DFT results

Within DFT (r2SCAN), La3Ni4Si4 [Immm] is found to have a density of 6.24 g/cm³, an energy above competing phases of 11 meV/atom, a cohesive energy of 5.21 eV/atom and a states at Fermi level of 0.78 per eV per atom. Within r²SCAN+rVV10, CrNb3Se10 [Cm] is found to have a density of 5.93 g/cm³, an energy above competing phases of 26 meV/atom, a cohesive energy of 4.45 eV/atom and a states at Fermi level of 0.21 per eV per atom. Within DFT (r2SCAN), chalcopyrite CdSnAs2 [I-42d] is found to have a density of 5.58 g/cm³, an energy above competing phases of -63 meV/atom and a cohesive energy of 2.72 eV/atom. Experiment gives it a density of 5.72 g/cm³ (chalcopyrite). ordered Mg0.5Cd0.5Se [Pna2_1] was studied in r²SCAN+rVV10, where its density equals 4.51 g/cm³, its energy above competing phases equals 9 meV/atom and its cohesive energy equals 3.22 eV/atom.